compound  space group  method  ΔHf [eV/atom]
Ba2SrSnO  P4/mmm  MS0  -1.5
Hf2ZrCN2  P3m1  optB86b-vdW  -1.7
La2Sc4In3Ga3  I4/mmm  PBEsol  -0.5
ScCuHfS4  Imma  r²SCAN  -1.7